Computed values

KZn4Sb3O12 (space group R3)
functional: r2SCAN meta-GGA
total (electronic + ionic) dielectric constant used for polaron modeling: 9.7